amorphous Ga2O3, Ga atom (with a share of the trapped electrons; neighbours O at 1.88, 1.94, 2.04 and 2.07 Å; nearest metal Ga at 2.60 Å; 1.63 Å from the defect) at an O vacancy (charge 0; the missing O was bonded to 3 Ga; nearest metals Ga at 1.4 Å, Ga at 1.6 Å, Ga at 2.1 Å, Ga at 3.0 Å and Ga at 3.4 Å) by LAK ΔSCF on r²SCAN geometries (remark: not checked against measurements; a learned potential made the glass) → core-electron binding energy shift ΔCEBE of Ga 2p from the Ga mean in the defect-free film -0.25 eV
amorphous InGaZnO4 of low density (5.24 g/cm³), Ga atom (neighbours O at 1.81, 1.82 and 1.82 Å; H at 1.72 Å; nearest metal Ga at 3.22 Å; 1.72 Å from the defect) at an O vacancy holding two H (charge +2; as one H on metal and a hydroxyl; the missing O was bonded to 2 Ga and 2 Zn; nearest metals Ga at 1.8 Å, Ga at 1.9 Å, Zn at 2.6 Å, Zn at 3.4 Å and Zn at 3.6 Å) by LAK ΔSCF on r²SCAN geometries (remark: not checked against measurements; a learned potential made the glass; includes a lasting rearrangement of the glass; without the cell's charged background, about 0.2 eV higher per unit of positive charge) → core-electron binding energy shift ΔCEBE of Ga 2p from the Ga mean in the defect-free film 0.22 eV